Simulation summary

Calculations on a neutral zinc vacancy (site 4 of 6) in trigonal CdZn3S3Te [P3m1, no. 156] (48-atom supercell, referenced to the pure elements) with GGA-PBEsol yield a formation energy E_f of 2.95 eV.